MnNi3Al2 [P-3m1, no. 164] by SevenNet-l3i5 (machine-learned potential) => enthalpy of formation -0.52 eV/atom
Ti4Mn3Fe [P4/mmm, no. 123] by GGA-PBEsol => enthalpy of formation -0.34 eV/atom
Mo3TaSe8 [P-3m1, no. 164] by HSE (remark: doubtful: it includes the strain energy of another functional's geometry) => enthalpy of formation -0.54 eV/atom
β-MoGe2 [I4/mmm] by OFR2 => enthalpy of formation -0.12 eV/atom
carbon dioxide [Cc, no. 9] by WC (remark: doubtful: it includes the strain energy of another functional's geometry) => enthalpy of formation -0.91 eV/atom
Fr2CuF5 [P4/mmm, no. 123] by mBEEF => enthalpy of formation -2.36 eV/atom
UPd4Sn [F-43m] by HSE (remark: doubtful) => enthalpy of formation -0.61 eV/atom
La2SbSe [Fd-3m, no. 227] by PET-OMat-S (machine-learned potential) => enthalpy of formation -1.64 eV/atom
Ag2HgSiS3Se [Cm] by DFT-LDA (remark: doubtful: it includes the strain energy of another functional's geometry) => enthalpy of formation -0.36 eV/atom
Cs2Na3Br5 [C2/m, no. 12] by r²SCAN => enthalpy of formation -1.97 eV/atom
Ni3CuAl2 [P3m1, no. 156] by GGA-PBEsol => enthalpy of formation -0.19 eV/atom
Tl2CuAuI6 [I4/mmm, no. 139] by r²SCAN => enthalpy of formation -0.49 eV/atom
Cd2InSbO6 [R3] by GGA-PBEsol => enthalpy of formation -1.43 eV/atom
C6H14CuN4O12 [P-1, no. 2] by MACE-MPA-0 (machine-learned potential) (remark: doubtful: it includes the strain energy of another functional's geometry) => enthalpy of formation -0.96 eV/atom
dicobalt germanide [P-62m, no. 189] by r²SCAN => enthalpy of formation 0.05 eV/atom
GaIn2B2P4N [Imm2, no. 44] by PET-MAD-S 1.6 (machine-learned potential) => enthalpy of formation -0.12 eV/atom